Computed values

formula & symmetry & method & result \\
\hline
Rb4Cu2BiSb & Amm2, no. 38 & r²SCAN+rVV10 & electron effective mass for density of states calculations 0.28 m0; electron effective density of states (Nc) at 300 K 3.6e+18 per cm³; energy separation to the next conduction band 0.26 eV; hole mass 1.3 m0; valence band DOS mass 3.5 m0; valence band effective density of states N_v at 300 K 1.6e+20 per cm³ \\
C10H17Br2N3 & P21 & r²SCAN+rVV10 & modulus of rigidity (G) 6.3 GPa; Young modulus 16.1 GPa; Poisson ratio (ν) 0.29; theoretical density 1.78 g cm⁻³; bulk modulus under hydrostatic loading 12.3 GPa; universal anisotropy index (5G_V/G_R + K_V/K_R − 6) 0.70 \\